- CaMn(BO3)2 in R-3, at 600 K: r2SCAN+U frequency below which phonons contribute 50% of κ_L in 100 nm grains 118 1/cm, frequency below which phonons contribute 90% of κ_L in 100 nm grains 312 1/cm
- orthorhombic scandium iron silicide ScFe2Si2 in Pbcm, at 600 kelvin: r2SCAN frequency below which phonons contribute 50% of κ_L in 100 nm grains 126 1/cm, frequency below which phonons contribute 90% of κ_L in 100 nm grains 258 1/cm
- rhombohedral scandium sulfide Sc2S3 in R-3, at 600 kelvin: r2SCAN frequency below which phonons contribute 50% of κ_L in 100 nm grains 78 1/cm, frequency below which phonons contribute 90% of κ_L in 100 nm grains 210 1/cm
- orthorhombic ErAsSe in Pnma, at 300 kelvin: r2SCAN frequency below which phonons contribute 50% of κ_L in 100 nm grains 89 1/cm, frequency below which phonons contribute 90% of κ_L in 100 nm grains 154 1/cm